Simulation summary

| formula | space group | system | functional | remark | result |
|---|---|---|---|---|---|
| Fe2VGa | Fm-3m | (331) surface | r²SCAN+rVV10 | - | surface energy 2.68 J/m2 |
| Ni3SmGe3 | I4/mmm, no. 139 | - | DFT (r2SCAN) | 4f moments left out | magnetic moment 0.00 μB/atom |